DFT results

Compound & Space group & Case & Method & Remark & Result \\
\hline
the gas-phase reaction YCl3(NHMe2) → YCl3 + HNMe2 & - & - & a collision-limit estimate on ωB97M-V//PBE0-D3(BJ) & not checked against measurements & common logarithm of an upper bound on the high-pressure-limit rate constant in s⁻¹ at 200 °C 0.2; common logarithm of an upper bound on the high-pressure-limit rate constant in s⁻¹ at 300 °C 3.4; common logarithm of an upper bound on the high-pressure-limit rate constant in s⁻¹ at 400 °C 5.6 \\
gas-phase dissociative ionization e⁻ + MoO2Cl(OEt) → MoO2(OEt)⁺ + Cl + 2 e⁻ & - & - & ωB97M-V//ωB97X-D3(BJ) & not checked against measurements & 0 K thermochemical limit for the reaction 12.80 eV \\
adsorbed aluminum cluster of 4 atoms on graphene & - & no reaction with the surface & r2SCAN+rVV10 & this method missed its lab check & energy of the heaped or upright form less the flat-lying form 0.14 eV \\
Ta((CH3)3CN)(N(CH3)2)3 adsorbed on Al-terminated Al3Ta(110) & - & - & optB88-vdW//rev-vdW-DF2 & the same calculation in rev-vdW-DF2 missed its lab check on binding energies & Gibbs free energy change on adsorption (harmonic) at 200 °C and 10 Pa -0.77 eV; Gibbs free energy change on adsorption (harmonic) at 300 °C and 10 Pa -0.39 eV; Gibbs free energy change on adsorption (harmonic) at 400 °C and 10 Pa 0.00 eV \\
gaseous ZrOBr2 & - & name: dibromooxozirconium & binary-encounter-Bethe (BEB) theory on Hartree-Fock orbitals with an ωB97M-V threshold & not checked against measurements; Hartree-Fock's electronic state may differ from DFT's & Maxwellian electron-impact ionization rate coefficient at T$_e$ = 2 eV 2.7e-16 m³/s; Maxwellian electron-impact ionization rate coefficient at T$_e$ = 3 eV 2.6e-15 m³/s; Maxwellian electron-impact ionization rate coefficient at T$_e$ = 5 eV 1.8e-14 m³/s; Maxwellian electron-impact ionization rate coefficient at T$_e$ = 10 eV 9.4e-14 m³/s \\
gaseous IrCp(PF3)⁻ & - & doublet, anion of: (cyclopentadienyl)(trifluorophosphine)iridium & ωB97X-D3(BJ) & - & net atomic charge of iridium in the Hirshfeld scheme -0.19 e; total Hirshfeld charge of the cyclopentadienyl group -0.41 e; Hirshfeld (stockholder) charge on the trifluorophosphane ligand -0.39 e; Hirshfeld ρ$_s$(Ir) 0.73; Hirshfeld spin population ρ$_s$(Cp) 0.16; Hirshfeld spin population on the trifluorophosphine ligand 0.12 \\
AlSb (aluminum antimonide) & F$\bar{4}$3m & W$_\text{Al}$ & DD-RSH-CAM & - & max. stable charge state q 1 e; lowest value of q among the stable charge states -1 e \\
hydrogen-occupied oxygen vacancy (one H) in a-In-Ga-Zn-O, metal atomic ratio In:Ga:Zn = 1:4:1 & - & Fermi level at E$_c$, μ referenced to ½E[O$_2$] and ½E[H$_2$] & HSE & a learned potential made the glass; not checked against measurements; some of its traps are shallow in r2SCAN, and may ionise in a larger cell & standard deviation of the formation energy over sites, charge state -1 0.41 eV \\
TiCl(OH)$_3$ → TiCl(OH)$_2$ + OH (gas phase) & - & - & ωB97M-V//ωB97X-D3(BJ) & not checked against measurements & dissociation energy at 0 K 4.28 eV \\
gas-phase reaction CHF3 → CF3 + H & - & - & a collision-limit estimate on PBE0-D3(BJ) with Lindemann falloff & not checked against measurements & upper bound on the rate constant as log10(k/s⁻¹), 300 °C, 100 Pa N$_2$ -24.1 \\
a-Al$_2$O$_3$ with an OH site density of 7.2 sites/nm² & - & reaction O-H* + MoO2Cl2 → O-MoO2Cl* + HCl at a full inhibitor layer of trichloro(propyl)silane (bound by Si(nPr)Cl3 + H* → SiC3H7Cl2* + HCl; 2.7 per nm²), less one molecule per cell,, 1.11 nm² supercell & HSE06-D3(BJ)//r2SCAN+rVV10 & not checked against measurements; a higher saddle may lie on the way; one patch of a glass that a learned potential made; the slab has a lower form & E$_{TS}$ relative to the separated reactants -0.48 eV; E$_a$ from the adsorbed state 0.80 eV \\
TaC (tantalum monocarbide) & Fm$\bar{3}$m & Ge$_\text{i}$ & PBEsol on r2SCAN geometries & not checked against measurements; it pushes an atom of C off its site & heat of solution of Ge from bulk germanium 8.94 eV \\